Simulation summary

Ag2AlY3 in P4/mmm, Zn_Ag, 1 in 8 by DFT (r2SCAN) => density of states within about 0.4 eV of the Fermi level 0.627 states/eV per atom